First-principles data

Q: What does SevenNet-0 (machine-learned potential) give for ordered Ba0.5Sr0.5O (Imma) (C2/m order)?
A: The energy relative to the R-3m order is 15.06 meV/atom.

Task: estimate the DFT (LDA) result for In2CO (Fd-3m) (remark: doubtful: it includes the strain energy of another functional's geometry).
Answer: energy relative to the R-3m order 14.56 meV/atom

Q: What does PET-OMat-S (machine-learned potential) give for TiTaC2 (P4/mmm)?
A: The energy relative to the R-3m order is -4.583 meV/atom.

Q: What does MEAM (force field) give for CoNi (Imma)?
A: The energy relative to the R-3m order is 3.511 meV/atom.

Q: What does rSCAN give for AuPt (Fd-3m) (remark: doubtful: it includes the strain energy of another functional's geometry)?
A: The energy relative to the R-3m order is 1.897 meV/atom.

Q: What does PET-OMAD-S (machine-learned potential) give for AlMg (P4/mmm)?
A: The energy relative to the R-3m order is -29.27 meV/atom.

Q: What does MEAM (force field) give for CoFe (Imma) (remark: doubtful: it relaxed to a cell whose proportions differ from the given one's by over 8%)?
A: The energy relative to the R-3m order is 14.23 meV/atom.

Q: What does WC give for PtPd (Imma) (remark: doubtful: it includes the strain energy of another functional's geometry)?
A: The energy relative to the R-3m order is 5.259 meV/atom.